With PBEsol, we obtain for Si: the Si(001) surface with 1 Cl and 2 F added, and 1 Si removed, structure a0042f a relative energy (starting structure = 0) of 0.01 eV.